When HF/H₃PO₄ attack on the Si–N bond of Si(OSiH₃)(NH₂)₂–NHSiH₃ (SiON cluster model) in water (1 M pre-complexed etchant, +3 explicit H2O, associative route) is calculated with ωB97M-V/SMD//B3LYP-D4 (remark: this method missed its lab check), the free energy of the adduct INT4 relative to the isolated reactants at 25 °C is -107.1 kJ mol⁻¹, the Gibbs free energy of the fifth transition state (Si–N bond cleavage) relative to the separated reactants at 25 °C is -76.2 kJ mol⁻¹ and the ΔG(separated reactants → product complex) at 25 °C is -87.8 kJ mol⁻¹.
We ran PBE0-D3(BJ)/SMD//B3LYP-D4 on H₃PO₄ attack in water that cleaves the Si–N bond at the Si(OH)-NH corner of a Si₄(NH)₆ cage (a model of silicon nitride with the other corners H-capped) (microsolvated by 3 extra waters, 1 mol/L etchant, associative route) (remark: this method missed its lab check) and found that its free energy of the adduct INT4 relative to the isolated reactants at 25 °C is -39.0 kJ mol⁻¹ and its free energy of the third transition state (Si-N bond breaking) with respect to the isolated reactants at 25 °C is -35.7 kJ mol⁻¹.